DFT results

crystal; symmetry; case; method; ionization potential [eV]; expt.
RhAlCl6; -; Ni incorporated on the Rh sublattice (Ni_Rh) in a sheet, on 1 of 4 sublattice sites; DFT-HSE06; 7.87; -
MgSn2As2; -; (11-20) film, about 8 Å thick (on the ordered crystal's own axes), with Pb for the outermost Sn; BEEF-vdW; 4.64; -
In3NP2(110) surface; Cmc21; 7.7 Å slab; DFT-HSE06; 5.78; -
SrYAuSe3; P21/m; (010) surface, 6.1 Å film; DFT-r2SCAN; 4.61; -
CdHfF6(001) surface; Fm-3m; 8.4 Å slab; rev-vdW-DF2; 10.07; -
BaCu2HfSe4(100) surface; I222; 12.6 Å slab; sX-LDA; 6.15; -
ZnTe(100) surface; P42/mnm; 11.1 Å slab; vdW-DF2; 5.53; ZnTe (cubic): ionisation energy 5.76 eV (298 K, photoelectric threshold)
VCoNi2Si5(010) surface; Imm2; 3.8 Å slab; DFT-HSE06; 4.60; -